First-principles data

According to r2SCAN meta-GGA, Co3 Ni5 (No. 10) has a density of 9.22 g/cm^3, an E_hull (compound itself excluded from the hull) of 17 meV atom⁻¹, an atomization energy per atom of 4.68 eV atom⁻¹ and a density of states at the Fermi level of 0.89 per eV per atom.

At the r2SCAN meta-GGA level, the (011) surface of BiAsO4 (P21/c) shows a γ_surf of 0.4 J m⁻².

At the r2SCAN+U level, murdochite-type Ni₆MnO₈ (No. 225) shows a highest Γ-point phonon frequency without LO–TO splitting of 598 1/cm, a strongest IR peak intensity normalized to the sum of all IR intensities of 51 %, an IR intensity of the strongest mode of 4280 km/mol per formula unit, a summed intensity of all IR-active modes per unit volume of 57.93 km/mol per Å³ and a frequency of the most intense IR-active mode of 423 1/cm.

According to strained cells' stresses (r2SCAN+rVV10), Al2 Be1 N4 Si1 (No. 121) has an input longitudinal modulus for the AMSET calculation of 420 GPa.